Relaxed structures from a DFT study of interstitial Si near the interface of HfO2/SiO2 on Si(001)

They can include metastable forms and reference structures, such as a clean host or a free molecule. Learned potentials proposed many of the starting structures, and made any amorphous part.

A periodic cell (H4Hf33O130Si123), relaxed in r2SCAN:
290
Lattice="10.8885 0 0 0 10.8885 0 1.0762 -0.3654 37.9438" pbc="T T T"
O 2.865 2.724 0.132
O 8.327 8.106 0.199
Si 4.04 3.854 0.282
Si 9.468 9.265 0.271
Si 1.599 1.732 0.407
Si 2.009 7.04 0.371
Si 4.111 9.379 0.409
Si 7.21 6.965 0.498
Si 7.518 1.797 0.563
Si 9.19 3.573 0.599
Si 0.249 8.138 1.54
Si 2.832 0.044 1.601
Si 5.68 2.775 1.646
Si 8.486 0.015 1.711
Si 3.033 5.455 1.716
Si 5.638 8.187 1.738
Si 0.108 2.756 1.847
Si 8.316 5.376 1.795
Si 4.277 1.368 2.966
Si 9.792 6.784 2.994
Si 1.538 9.522 2.991
Si 7.038 9.564 3.042
Si 1.567 4.147 3.065
Si 4.348 6.795 3.123
Si 9.79 1.286 3.188
Si 6.933 4.093 3.155
Si 5.632 0.015 4.377
Si 2.933 2.725 4.368
Si 8.354 2.693 4.436
Si 0.219 5.476 4.436
Si 2.917 8.178 4.38
Si 8.408 8.154 4.362
Si 5.649 5.455 4.528
Si 0.261 10.823 4.485
Si 6.985 1.347 5.776
Si 1.611 1.357 5.781
Si 4.255 4.066 5.795
Si 9.738 4.076 5.77
Si 1.573 6.831 5.776
Si 7.062 6.822 5.798
Si 4.29 9.528 5.758
Si 9.739 9.483 5.788
Si 8.364 -0.022 7.107
Si 0.217 2.709 7.126
Si 5.638 2.713 7.131
Si 2.912 5.453 7.129
Si 5.664 8.173 7.132
Si 2.953 0.001 7.153
Si 8.395 5.432 7.156
Si 0.207 8.141 7.156
Si 9.719 1.339 8.47
Si 4.317 1.361 8.517
Si 1.564 4.095 8.488
Si 7.002 4.063 8.491
Si 4.297 6.789 8.486
Si 9.747 6.787 8.531
Si 1.572 9.508 8.492
Si 7.03 9.526 8.501
Si 11.057 -0.045 9.824
Si 8.347 2.683 9.844
Si 2.956 2.761 9.833
Si 2.95 8.158 9.849
Si 5.694 0.005 9.862
Si 5.649 5.422 9.856
Si 11.096 5.419 9.88
Si 8.369 8.152 9.874
Si 1.563 1.354 11.07
Si 9.683 4.055 11.192
Si 1.584 6.796 11.21
Si 6.991 6.788 11.22
Si 4.351 9.515 11.189
Si 7.027 1.336 11.283
Si 4.32 4.08 11.269
Si 9.708 9.51 11.264
Si 2.964 0.058 12.402
Si 11.059 2.624 12.43
Si 8.335 5.424 12.575
Si 2.962 5.488 12.596
Si 11.109 8.143 12.577
Si 5.678 8.159 12.617
Si 8.328 -0.066 12.69
Si 5.678 2.702 12.66
Si 1.53 4.01 13.702
Si 1.668 9.576 13.748
Si 4.28 1.282 13.932
Si 9.786 1.288 13.928
Si 9.732 6.776 13.926
Si 7.012 4.087 14.043
Si 4.251 6.896 14.029
Si 6.998 9.454 14.144
Si 2.621 2.487 15.062
Si 10.941 5.145 15.071
Si 0.558 0.148 15.171
Si 8.732 2.925 15.198
Si 3.281 8.741 15.219
Si 5.095 10.37 15.24
Si 5.836 5.746 15.301
Si 8.233 7.814 15.437
O 1.563 1.362 15.606
O 9.855 4.038 15.682
O 7.05 6.738 15.764
H 0.862 5.77 16.14
O 3.042 3.3 16.405
O 8.195 2.139 16.531
H 5.374 -0.087 16.641
O 11.211 10.219 16.577
O 5.056 5.42 16.699
O 2.496 8.612 16.685
O 8.92 8.082 16.911
Si 1.292 9.319 17.541
O 6.476 3.58 17.789
O 10.025 5.869 17.903
Si 7.829 2.713 18
Si 2.577 3.34 17.954
O 1.051 3.933 18.084
Si 5.288 4.638 18.085
Si 9.786 7.458 18.144
O 11.227 8.192 18.204
O 9.195 3.454 18.521
O 2.661 1.855 18.562
O 3.82 4.171 18.626
Si 10.481 4.477 18.616
O 1.983 10.207 18.706
O 7.329 1.563 18.997
O 5.936 5.552 19.258
Si 2.071 0.714 19.531
O 8.98 7.641 19.564
O 0.564 1.206 19.896
O 6.577 10.107 19.984
Si 7.47 0.564 20.25
O 10.694 4.8 20.18
O 9.073 0.276 20.337
Si 6.341 5.198 20.781
O 2.944 0.574 20.878
Si 10.326 1.021 21.011
O 7.803 4.619 21.127
Si 9.246 7.987 21.133
Hf 5.935 8.814 21.311
O 10.463 8.952 21.313
O 5.261 4.151 21.408
O 6.288 6.668 21.485
O 7.091 1.204 21.676
O 3.243 5.783 21.668
O 10.004 2.45 21.789
Hf 9.714 4.486 21.789
O 4.052 8.268 21.831
O 7.865 8.528 21.922
O 9.384 6.629 22.091
O 2.855 3.163 22.169
Si 3.881 4.389 22.183
O 10.872 0.276 22.35
O 1.444 7.603 22.256
Si 2.955 7.205 22.379
O 5.478 10.212 22.654
Hf 3.12 1.03 22.8
O 11.25 4.757 23.139
Hf 11.43 9.24 23.059
Hf 7.524 6.626 23.218
O 2.538 9.973 23.277
Hf 6.755 0.762 23.572
O 1.529 1.857 23.642
O 4.892 1.858 23.618
O 3.84 4.621 23.843
O 6.421 5.028 23.788
Hf 10.391 1.641 23.917
O 8.405 2.229 23.924
O 8.814 5.047 23.982
O 5.832 7.625 23.973
O 3.32 7.231 24.056
Hf 4.349 9.217 24.136
Hf 1.865 3.823 24.159
Si 8.889 9.512 24.215
Hf 10.503 6.086 24.66
O 8.488 7.784 24.688
O 11.449 7.88 24.735
O 10.797 -0.042 24.864
Hf 7.498 3.706 25.006
Hf 5.016 5.962 24.971
O 3.549 0.368 25.108
O 5.937 10.176 25.099
O 11.013 3.097 25.274
O 1.371 5.496 25.43
O 6.67 1.692 25.524
Hf 4.567 2.179 25.642
O 2.735 3.006 25.865
O 5.577 4.024 25.936
Hf 2.14 7.358 26.037
O 3.695 8.769 26.071
O 8.734 9.755 26.196
O 6.697 6.306 26.299
O 3.736 6.04 26.507
O 9.735 6.11 26.494
Hf 6.89 -0.138 26.714
Hf 8.272 7.606 26.812
O 7.993 3.809 26.923
O 1.303 9.171 26.929
Hf 3.076 10.506 26.943
Hf 10.624 10.522 26.853
O 1.51 0.825 27.026
O 9.946 1.518 27.108
Hf 0.956 2.766 27.153
O 4.781 0.91 27.326
O 6.727 8.918 27.634
Hf 6.503 4.943 27.889
O 9.959 7.992 28.041
O 1.886 6.897 28.076
O 7.306 1.188 28.211
O 10.414 4.01 28.173
O 2.269 3.814 28.312
Hf 8.897 2.588 28.412
O 4.909 3.735 28.496
Hf 3.386 5.509 28.498
O 8.033 6.209 28.526
Hf 9.974 5.925 28.743
O 5.225 6.472 28.815
O 2.792 9.702 28.926
O 10.596 10.37 28.922
Hf 0.837 8.555 29.016
Hf 5.61 1.92 29.195
O 0.886 1.947 29.403
O 7.295 3.528 29.42
Hf 5.805 8.387 29.398
O 5.432 10.522 29.66
O 3.729 1.53 29.867
O 11.06 6.978 30.134
Hf 2.365 3.004 30.202
O 9.263 1.935 30.306
O 2.898 5.152 30.381
O 7.38 8.175 30.417
Hf 3.638 10.395 30.546
Hf 10.894 0.541 30.624
O 9.546 4.706 30.731
O 4.467 8.517 30.927
O 0.897 9.4 30.919
O 5.853 2.526 31.237
Hf 7.924 3.278 31.414
O 1.954 0.886 31.609
O 1.065 3.725 31.667
Si 10.58 4.538 31.954
Si 7.709 8.424 31.979
O 3.511 3.412 32.065
O 7.075 4.969 32.086
O 9.174 7.877 32.247
Hf 11.163 7.9 32.169
O 9.875 0.146 32.308
O 2.403 7.245 32.261
O 7.461 9.983 32.303
Si 4.834 2.624 32.513
Hf 2.517 5.215 32.463
O 11.236 5.846 32.63
O 7.787 1.74 32.65
O 3.208 9.86 32.711
O 6.504 7.624 32.816
Si 8.392 0.28 32.933
O 4.261 1.138 32.876
Si 2.746 0.498 32.999
O 4.725 5.969 32.954
Hf 4.062 7.979 32.977
O 9.754 3.622 33.056
Si 6.374 5.963 33.115
O 5.438 3.336 33.85
O 11.199 8.746 33.958
O 1.922 0.796 34.318
O 2.433 5.219 34.423
O 7.181 5.838 34.527
O 8.239 0.077 34.552
Si 9.977 3.454 34.719
O 3.411 7.634 34.831
O 11.502 2.9 35.06
O 8.784 2.523 35.248
O 3.48 2.559 35.326
O 9.639 4.926 35.282
O 9.254 7.477 35.256
Si 1.949 1.976 35.442
Si 5.106 2.817 35.378
Si 2.438 6.466 35.45
Si 10.75 8.15 35.38
O 6.19 1.589 35.527
Si 8.484 6.067 35.484
Si 7.802 1.26 35.562
O 11.819 6.992 35.743
O 5.432 3.821 36.623
O 10.801 9.232 36.621
O 1.857 1.283 36.904
O 2.864 5.884 36.908
O 7.866 5.989 36.983
O 8.154 0.794 37.057
H 5.838 9.58 37.141
H 10.748 3.631 37.212
O 4.104 7.877 37.88

A periodic cell (H4Hf33O130Si123, charge +1, net moment 1 μB), relaxed in r2SCAN:
290
Lattice="10.8885 0 0 0 10.8885 0 1.0762 -0.3654 37.9438" pbc="T T T"
O 2.853 2.732 0.1
O 8.319 8.109 0.184
Si 4.023 3.865 0.283
Si 9.453 9.274 0.284
Si 1.588 1.74 0.39
Si 1.998 7.05 0.38
Si 4.099 9.383 0.408
Si 7.201 6.972 0.504
Si 7.502 1.806 0.561
Si 9.175 3.58 0.592
Si 0.238 8.147 1.546
Si 2.819 0.052 1.592
Si 5.665 2.783 1.644
Si 8.467 0.024 1.713
Si 3.018 5.461 1.72
Si 5.626 8.194 1.739
Si 0.098 2.762 1.834
Si 8.307 5.381 1.795
Si 4.263 1.373 2.963
Si 9.782 6.788 2.997
Si 1.531 9.532 2.992
Si 7.026 9.569 3.046
Si 1.553 4.149 3.064
Si 4.339 6.799 3.125
Si 9.781 1.293 3.183
Si 6.923 4.098 3.153
Si 5.619 0.022 4.377
Si 2.922 2.729 4.368
Si 8.346 2.699 4.434
Si 0.21 5.48 4.438
Si 2.909 8.184 4.38
Si 8.399 8.159 4.364
Si 5.641 5.459 4.53
Si 0.251 10.832 4.485
Si 1.603 1.362 5.783
Si 6.977 1.352 5.775
Si 4.247 4.069 5.795
Si 9.729 4.08 5.772
Si 1.566 6.835 5.776
Si 7.055 6.827 5.8
Si 4.281 9.533 5.76
Si 9.732 9.488 5.789
Si 8.357 -0.018 7.108
Si 0.21 2.715 7.128
Si 5.632 2.717 7.133
Si 2.906 5.458 7.13
Si 5.658 8.179 7.134
Si 2.946 0.005 7.156
Si 8.388 5.437 7.16
Si 11.09 8.146 7.157
Si 9.714 1.343 8.471
Si 4.312 1.364 8.52
Si 1.559 4.099 8.49
Si 6.996 4.066 8.493
Si 4.292 6.792 8.487
Si 9.742 6.792 8.534
Si 1.567 9.512 8.494
Si 7.026 9.53 8.503
Si 11.052 -0.042 9.826
Si 8.343 2.687 9.846
Si 2.952 2.765 9.835
Si 5.691 0.007 9.867
Si 5.645 5.427 9.859
Si 11.093 5.424 9.884
Si 2.947 8.16 9.851
Si 8.365 8.157 9.878
Si 1.559 1.357 11.071
Si 9.679 4.059 11.195
Si 1.583 6.8 11.216
Si 6.988 6.791 11.224
Si 4.351 9.513 11.194
Si 7.027 1.34 11.287
Si 4.317 4.083 11.273
Si 9.705 9.514 11.267
Si 2.963 0.06 12.399
Si 11.055 2.628 12.431
Si 8.333 5.428 12.58
Si 2.961 5.49 12.602
Si 11.109 8.15 12.581
Si 5.678 8.158 12.628
Si 8.329 -0.061 12.696
Si 5.678 2.706 12.662
Si 1.527 4.01 13.705
Si 1.67 9.582 13.751
Si 4.281 1.281 13.928
Si 9.787 1.295 13.935
Si 9.735 6.78 13.929
Si 7.012 4.088 14.049
Si 4.254 6.889 14.044
Si 7.001 9.458 14.152
Si 2.627 2.487 15.056
Si 10.938 5.145 15.072
Si 0.566 0.16 15.173
Si 8.732 2.931 15.207
Si 3.285 8.741 15.216
Si 5.095 10.372 15.243
Si 5.847 5.745 15.32
Si 8.24 7.816 15.443
O 1.571 1.371 15.628
O 9.851 4.046 15.704
O 7.058 6.743 15.778
H 0.853 5.771 16.148
O 3.074 3.312 16.392
O 8.189 2.148 16.548
H 5.364 -0.083 16.646
O 11.212 10.223 16.581
O 5.103 5.418 16.743
O 2.498 8.607 16.688
O 8.926 8.065 16.933
Si 1.296 9.318 17.529
Si 2.613 3.342 17.936
O 6.503 3.572 17.885
Si 7.864 2.709 18.025
O 10.058 5.868 17.959
O 1.088 3.93 18.091
Si 5.313 4.638 18.126
Si 9.805 7.457 18.152
O 11.234 8.207 18.231
O 2.7 1.85 18.535
O 9.242 3.439 18.528
O 3.839 4.162 18.644
Si 10.52 4.457 18.618
O 1.978 10.203 18.708
O 7.428 1.558 19.054
O 5.92 5.543 19.336
Si 2.109 0.717 19.497
O 9.013 7.643 19.596
O 0.619 1.242 19.917
O 6.664 10.109 19.998
O 10.727 4.725 20.206
Si 7.549 0.561 20.301
O 9.151 0.243 20.42
O 2.992 0.553 20.844
Si 6.372 5.119 20.828
Si 10.423 0.979 21.05
O 7.83 4.479 21.084
Si 9.223 7.916 21.171
Hf 6.006 8.788 21.271
O 5.297 4.053 21.456
O 10.389 8.896 21.518
O 6.388 6.583 21.564
O 7.156 1.175 21.739
O 3.299 5.675 21.663
O 4.157 8.178 21.678
Hf 9.709 4.434 21.776
O 10.074 2.367 21.918
O 1.602 7.613 22.038
O 7.877 8.482 21.972
O 9.366 6.548 22.108
O 2.809 3.104 22.181
Si 3.904 4.283 22.207
Si 3.088 7.141 22.284
O 11.045 0.211 22.352
O 5.551 10.142 22.668
Hf 3.131 1.013 22.751
Hf 0.799 9.14 22.979
O 11.24 4.752 23.134
O 2.654 9.907 23.221
Hf 7.541 6.661 23.308
O 4.863 1.82 23.526
Hf 6.731 0.747 23.63
O 1.545 1.744 23.738
O 6.421 5.018 23.785
Hf 10.382 1.537 23.918
O 3.846 4.502 23.875
O 8.45 2.158 24.011
O 8.8 5.064 24.05
O 3.39 7.182 23.959
Hf 1.813 3.764 24.148
O 5.882 7.633 24.051
Hf 4.449 9.199 24.178
Hf 10.51 6.063 24.64
O 11.499 7.855 24.578
Si 8.678 9.761 24.637
O 8.68 8.01 24.665
O 10.333 10.401 24.701
Hf 7.472 3.68 25.022
Hf 4.999 5.927 24.957
O 3.618 0.328 25.103
O 10.972 3.032 25.228
O 6.027 10.157 25.153
O 1.372 5.468 25.402
O 6.545 1.764 25.475
Hf 4.508 2.25 25.574
O 2.663 3.02 25.883
O 5.554 4.075 25.973
Hf 2.115 7.32 26.045
O 3.627 8.718 26.011
O 6.771 6.312 26.227
O 8.563 9.843 26.349
O 3.722 6.057 26.495
O 9.807 6.156 26.492
O 1.4 0.765 26.844
Hf 8.29 7.639 26.846
O 7.991 3.821 26.909
O 1.254 9.138 26.899
Hf 3.058 10.457 26.918
Hf 10.543 10.479 26.948
O 9.9 1.489 27.048
Hf 6.312 -0.23 27.086
Hf 0.934 2.724 27.158
O 4.633 1.181 27.345
O 6.734 8.752 27.683
Hf 6.519 4.996 27.859
O 9.945 8.052 28.032
O 1.852 6.886 28.066
O 7.208 1.242 28.226
O 10.39 3.977 28.152
O 2.25 3.792 28.315
Hf 8.843 2.545 28.378
O 4.883 3.859 28.508
Hf 3.368 5.482 28.5
O 8.057 6.229 28.501
Hf 9.992 5.892 28.733
O 5.212 6.452 28.794
O 2.673 9.769 28.947
O 10.55 10.38 28.928
Hf 11.704 8.545 29.036
Hf 5.575 2.102 29.174
O 0.91 1.895 29.332
O 7.288 3.588 29.39
Hf 5.796 8.301 29.423
O 5.394 10.433 29.365
O 3.775 1.561 29.918
O 11.045 6.966 30.118
Hf 2.334 2.992 30.214
O 9.265 1.959 30.27
O 2.871 5.154 30.371
O 7.382 8.135 30.442
Hf 3.67 10.417 30.489
Hf 10.88 0.555 30.645
O 9.539 4.734 30.701
O 4.47 8.567 30.924
O 11.688 9.408 30.927
O 5.834 2.626 31.224
Hf 7.911 3.327 31.409
O 1.936 0.918 31.572
O 1.029 3.722 31.638
Si 10.56 4.553 31.938
Si 7.693 8.435 31.996
O 3.475 3.429 32.073
O 7.069 5.019 32.078
O 2.391 7.271 32.246
Hf 11.137 7.913 32.205
O 9.853 0.201 32.315
O 9.155 7.888 32.283
O 7.452 10.009 32.256
Si 4.819 2.666 32.511
Hf 2.501 5.239 32.467
O 7.748 1.764 32.6
O 11.229 5.851 32.615
O 3.191 9.892 32.652
O 4.266 1.159 32.829
O 6.477 7.661 32.841
Si 8.356 0.313 32.919
O 4.705 6 32.936
Si 2.745 0.53 32.963
O 9.715 3.645 33.026
Hf 4.036 8.009 32.998
Si 6.355 5.992 33.124
O 5.423 3.371 33.846
O 11.184 8.767 33.971
O 1.92 0.824 34.277
O 2.42 5.247 34.415
O 8.184 0.101 34.527
O 7.157 5.857 34.531
Si 9.952 3.468 34.703
O 3.38 7.658 34.827
O 11.48 2.912 35.02
O 8.755 2.534 35.21
O 9.233 7.493 35.249
O 3.458 2.59 35.293
O 9.618 4.943 35.253
Si 1.933 1.994 35.421
Si 5.084 2.848 35.38
Si 10.726 8.168 35.399
O 6.161 1.613 35.513
Si 8.466 6.083 35.489
Si 2.413 6.482 35.462
Si 7.771 1.28 35.558
O 11.792 6.999 35.734
O 5.413 3.848 36.619
O 10.789 9.248 36.629
O 1.846 1.296 36.876
O 2.846 5.898 36.908
O 8.141 0.814 37.043
O 7.857 5.992 36.985
H 5.827 9.581 37.136
H 10.719 3.629 37.195
O 4.095 7.88 37.871

A periodic cell (H4Hf33O130Si123, charge +1, net moment 1 μB), relaxed in r2SCAN:
290
Lattice="10.8885 0 0 0 10.8885 0 1.0762 -0.3654 37.9438" pbc="T T T"
O 2.866 2.732 0.113
O 8.328 8.114 0.168
Si 4.037 3.863 0.293
Si 9.462 9.279 0.265
Si 1.602 1.741 0.414
Si 2.005 7.054 0.376
Si 4.106 9.386 0.406
Si 7.207 6.98 0.495
Si 7.512 1.81 0.578
Si 9.185 3.583 0.601
Si 0.245 8.154 1.538
Si 2.831 0.052 1.602
Si 8.482 0.024 1.713
Si 5.675 2.787 1.657
Si 3.028 5.467 1.719
Si 5.636 8.2 1.736
Si 0.108 2.769 1.847
Si 8.313 5.39 1.791
Si 4.273 1.376 2.971
Si 9.789 6.796 2.992
Si 1.536 9.533 2.993
Si 7.036 9.573 3.044
Si 1.564 4.158 3.069
Si 4.349 6.805 3.123
Si 9.791 1.296 3.187
Si 6.933 4.108 3.157
Si 5.631 0.025 4.379
Si 2.931 2.735 4.372
Si 8.354 2.704 4.434
Si 0.217 5.489 4.436
Si 2.917 8.188 4.38
Si 8.407 8.164 4.364
Si 5.648 5.467 4.531
Si 0.261 10.835 4.488
Si 1.611 1.368 5.784
Si 6.986 1.359 5.776
Si 4.255 4.076 5.796
Si 9.738 4.087 5.77
Si 1.573 6.841 5.777
Si 7.063 6.833 5.801
Si 4.289 9.538 5.759
Si 9.739 9.493 5.789
Si 8.364 -0.011 7.108
Si 0.217 2.721 7.128
Si 5.641 2.723 7.132
Si 2.912 5.463 7.129
Si 5.665 8.184 7.133
Si 2.954 0.011 7.155
Si 8.396 5.443 7.158
Si 0.208 8.152 7.157
Si 9.721 1.349 8.47
Si 4.32 1.37 8.519
Si 1.566 4.105 8.489
Si 7.004 4.072 8.493
Si 4.298 6.798 8.486
Si 9.749 6.797 8.532
Si 1.574 9.518 8.493
Si 7.031 9.538 8.501
Si 11.06 -0.034 9.824
Si 8.351 2.692 9.845
Si 2.959 2.771 9.833
Si 5.695 0.013 9.867
Si 5.651 5.433 9.856
Si 11.099 5.43 9.883
Si 2.953 8.166 9.85
Si 8.371 8.164 9.873
Si 1.569 1.362 11.069
Si 9.688 4.063 11.193
Si 1.589 6.805 11.214
Si 6.992 6.8 11.217
Si 4.354 9.52 11.193
Si 7.031 1.346 11.284
Si 4.322 4.09 11.27
Si 9.711 9.521 11.263
Si 2.966 0.064 12.404
Si 11.069 2.635 12.43
Si 8.337 5.436 12.568
Si 2.968 5.497 12.601
Si 5.681 8.164 12.624
Si 11.113 8.157 12.576
Si 8.334 -0.055 12.691
Si 5.68 2.712 12.658
Si 1.54 4.016 13.71
Si 1.669 9.585 13.757
Si 4.286 1.287 13.929
Si 9.795 1.3 13.925
Si 9.737 6.785 13.917
Si 7.012 4.103 14.036
Si 4.254 6.901 14.043
Si 7.003 9.465 14.145
Si 2.632 2.487 15.065
Si 10.947 5.159 15.065
Si 0.562 0.162 15.179
Si 8.741 2.949 15.175
Si 3.286 8.751 15.225
Si 5.1 10.378 15.243
Si 5.843 5.752 15.315
Si 8.238 7.818 15.427
O 1.57 1.371 15.624
O 9.859 4.058 15.687
O 7.056 6.747 15.775
H 0.859 5.787 16.14
O 3.075 3.283 16.418
O 8.192 2.164 16.507
H 5.375 -0.076 16.644
O 11.215 10.235 16.594
O 5.089 5.423 16.733
O 2.503 8.625 16.701
O 8.934 8.073 16.907
Si 1.294 9.326 17.546
O 6.492 3.575 17.852
O 10.053 5.865 17.933
Si 7.855 2.714 17.983
Si 2.6 3.331 17.958
O 1.074 3.924 18.089
Si 5.302 4.635 18.113
Si 9.798 7.454 18.133
O 11.227 8.205 18.224
O 9.221 3.443 18.52
O 2.674 1.853 18.595
O 3.832 4.162 18.647
Si 10.505 4.46 18.612
O 1.974 10.203 18.735
O 7.402 1.523 18.955
O 5.92 5.534 19.321
Si 2.077 0.71 19.547
O 8.971 7.627 19.556
O 0.577 1.21 19.946
O 6.636 10.091 19.948
Si 7.499 0.563 20.227
O 10.713 4.746 20.195
O 9.091 0.259 20.408
Si 6.35 5.147 20.828
O 2.933 0.56 20.913
Si 10.354 0.988 21.062
O 7.817 4.551 21.136
Si 9.224 7.937 21.123
Hf 6.003 8.775 21.236
O 10.432 8.904 21.355
O 5.287 4.079 21.472
O 6.312 6.617 21.544
O 7.065 1.237 21.628
O 3.306 5.717 21.674
Hf 9.72 4.477 21.792
O 10.036 2.41 21.88
O 4.144 8.235 21.887
O 7.869 8.493 21.927
O 9.369 6.584 22.084
O 1.56 7.606 22.079
O 2.812 3.138 22.216
Si 3.899 4.318 22.23
Si 3.037 7.147 22.345
O 10.894 0.222 22.401
O 5.553 10.172 22.588
Hf 3.063 1.047 22.824
Hf 0.675 9.135 22.972
O 11.231 4.789 23.186
O 2.536 9.924 23.241
Hf 7.563 6.627 23.287
Hf 6.688 0.829 23.514
O 4.87 1.883 23.574
O 1.466 1.841 23.713
O 6.425 5.024 23.821
Hf 10.332 1.664 23.919
O 8.357 2.251 23.929
O 3.832 4.558 23.894
O 8.815 4.979 24.025
O 3.336 7.181 24.024
O 5.886 7.623 24.071
Hf 4.414 9.171 24.052
Hf 1.813 3.838 24.206
Si 8.876 9.951 24.375
O 11.444 7.847 24.601
O 10.434 -0.213 24.815
Hf 10.414 6.067 24.759
O 8.683 7.514 24.798
O 3.506 0.411 25.022
Hf 5.02 5.942 24.998
O 5.949 10.223 24.999
Hf 7.466 3.7 25.053
O 10.94 3.092 25.31
O 6.605 1.707 25.532
O 1.359 5.503 25.465
Hf 4.522 2.211 25.613
O 2.678 2.977 25.906
O 5.539 4.026 25.982
Hf 2.136 7.353 25.995
O 3.674 8.798 25.982
O 8.485 9.865 26.093
O 6.682 6.268 26.337
O 3.723 6.068 26.508
O 9.854 6.137 26.7
Hf 6.595 -0.132 26.794
Hf 8.245 7.621 26.804
O 1.261 9.159 26.828
Hf 2.95 10.503 26.83
O 1.337 0.756 26.879
O 7.98 3.818 26.963
Hf 10.444 10.388 26.956
O 9.832 1.432 27.1
Hf 0.91 2.706 27.188
O 4.697 0.876 27.271
O 6.634 8.885 27.599
O 9.884 8.429 27.799
Hf 6.481 4.945 27.94
O 1.91 6.965 28.058
O 7.219 1.174 28.23
O 10.367 3.904 28.218
O 2.219 3.845 28.295
Hf 8.829 2.508 28.413
O 4.874 3.73 28.54
Hf 3.346 5.532 28.491
O 8.025 6.26 28.551
Hf 9.915 5.777 28.788
O 5.203 6.451 28.832
O 2.739 9.744 28.83
Hf 0.832 8.58 28.964
O 10.653 10.442 28.976
Hf 5.572 1.94 29.258
O 0.93 1.931 29.364
O 7.286 3.53 29.445
Hf 5.766 8.38 29.404
O 5.366 10.504 29.602
O 3.706 1.529 29.88
O 10.93 7.037 29.992
Hf 2.366 3.038 30.189
O 9.282 1.933 30.311
O 2.832 5.187 30.365
O 7.359 8.224 30.401
Hf 3.552 10.372 30.501
Hf 10.921 0.581 30.665
O 9.555 4.691 30.73
O 4.393 8.512 30.884
O 0.982 9.381 30.886
O 5.859 2.51 31.261
Hf 7.931 3.276 31.443
O 1.957 0.892 31.619
O 1.064 3.696 31.672
O 3.539 3.448 32.023
Si 10.591 4.526 31.96
Si 7.704 8.432 31.967
O 7.062 4.968 32.074
O 9.174 7.88 32.205
Hf 11.166 7.927 32.166
O 9.88 0.114 32.311
O 2.395 7.262 32.264
O 7.457 9.984 32.319
Si 4.832 2.645 32.534
Hf 2.537 5.234 32.471
O 7.81 1.731 32.649
O 11.246 5.867 32.556
O 3.224 9.879 32.699
O 6.491 7.623 32.783
O 4.254 1.173 32.908
O 4.71 5.978 32.936
Si 8.4 0.268 32.953
Si 2.757 0.511 33.012
Hf 4.055 7.998 32.986
O 9.746 3.638 33.057
Si 6.363 5.965 33.108
O 5.434 3.369 33.858
O 11.181 8.757 33.935
O 1.916 0.802 34.319
O 2.409 5.233 34.416
O 7.173 5.852 34.512
O 8.245 0.083 34.567
Si 9.972 3.465 34.737
O 3.401 7.638 34.817
O 11.498 2.907 35.05
O 8.772 2.534 35.239
O 9.239 7.493 35.223
O 3.472 2.579 35.312
O 9.632 4.945 35.268
Si 1.946 1.983 35.45
Si 5.101 2.832 35.391
Si 10.73 8.169 35.374
O 6.183 1.599 35.508
Si 8.473 6.084 35.481
Si 2.421 6.477 35.455
Si 7.794 1.27 35.574
O 11.801 7.008 35.712
O 5.434 3.833 36.627
O 10.793 9.249 36.605
O 1.857 1.29 36.904
O 2.846 5.9 36.905
O 7.856 6.008 36.973
O 8.143 0.813 37.065
H 5.83 9.589 37.135
H 10.731 3.629 37.204
O 4.103 7.883 37.865
